First-principles data

revTPSS predicts that a two-dimensional (2D) nanosheet of CrAlSe3 (chromium aluminum selenide) (P21/m, no. 11) (1-layer) has an electron affinity of 4.69 eV.

DFT-LDA gives the (10-10) facet of rhombohedral sodium azide (film thickness 7.4 Å) an electron affinity of 2.73 eV.

r2SCAN meta-GGA gives the (11-20) facet of Mg2CdHgSe4 (magnesium cadmium mercury selenide) (P3m1, no. 156) (film thickness 6.4 Å) an electron affinity of 3.82 eV.

GGA-PBEsol predicts that the (001) facet of dysprosium orthoaluminate (Pnma, no. 62) (film thickness 10.3 Å) (remark: doubtful) has an electron affinity of 4.69 eV.